Calculated properties

Calculations on ScZr$_{2}$TiCo$_{2}$ in Ibam, No. 72 with DFT-r2SCAN yield a Zr–Co nearest-neighbor distance of 2.35 Å, a Ti–Co nearest-neighbor distance of 2.45 Å and a Sc–Co nearest-neighbor distance of 2.62 Å.

Calculations on La$_{3}$Mg$_{2}$TaO$_{9}$ in P2$_{1}$/c, No. 14 with DFT-r2SCAN yield a Ta–O nearest-neighbor distance of 1.98 Å, a Mg–O nearest-neighbor distance of 2.02 Å and a La–O nearest-neighbor distance of 2.30 Å.

With r2SCAN+U, we obtain for CaZnV$_{2}$O$_{6}$ in P$\bar{1}$, No. 2 a V–O nearest-neighbor distance of 1.71 Å, a Zn–O nearest-neighbor distance of 1.93 Å and a Ca–O nearest-neighbor distance of 2.34 Å.

With DFT-r2SCAN, we obtain for Mg3Pt2 in Immm a Mg–Pt nearest-neighbor distance of 2.60 Å.

With DFT-r2SCAN, we obtain for Rh$_{3}$Zn$_{2}$Ga in P$\bar{3}$m1, No. 164 a Rh–Ga nearest-neighbor distance of 2.55 Å and a Rh–Zn nearest-neighbor distance of 2.56 Å.

Calculations on C$_{7}$H$_{6}$N$_{4}$S$_{3}$ in P2$_{1}$, No. 4 with r2SCAN+rVV10 yield a C–H nearest-neighbor distance of 1.09 Å, a C–N nearest-neighbor distance of 1.30 Å, a distance between nearest nitrogen atoms of 1.35 Å, a distance between nearest carbon atoms of 1.39 Å, a N–S nearest-neighbor distance of 1.64 Å and a C–S nearest-neighbor distance of 1.73 Å.

With DFT-r2SCAN, we obtain for Mg6InGa in C2/m a Mg–Ga nearest-neighbor distance of 3.05 Å, a distance between nearest magnesium atoms of 3.05 Å and a Mg–In nearest-neighbor distance of 3.12 Å.

Calculations on TiMn$_{3}$Ga$_{2}$C$_{2}$ in P3m1, No. 156 with DFT-r2SCAN yield a Mn–C nearest-neighbor distance of 1.95 Å, a Ti–C nearest-neighbor distance of 2.12 Å and a Mn–Ga nearest-neighbor distance of 2.67 Å.

With r2SCAN+rVV10, we obtain for BiCu2Te3 in Cc a Cu–Te nearest-neighbor distance of 2.53 Å and a Bi–Te nearest-neighbor distance of 2.93 Å.

With DFT-r2SCAN, we obtain for YScRhCu in F$\bar{4}$3m, No. 216 a Sc–Rh nearest-neighbor distance of 2.89 Å, an Y–Cu nearest-neighbor distance of 2.89 Å and an Y–Rh nearest-neighbor distance of 2.89 Å.

With r2SCAN+U+rVV10, we obtain for caesium tetrachlorocuprate (Cs$_{2}$CuCl$_{4}$) in Pnma, No. 62 a Cu–Cl nearest-neighbor distance of 2.22 Å and a Cs–Cl nearest-neighbor distance of 3.43 Å.

Calculations on TiVAs$_{2}$ in P$\bar{3}$m1, No. 164 with DFT-r2SCAN yield a V–As nearest-neighbor distance of 2.58 Å and a Ti–As nearest-neighbor distance of 2.59 Å.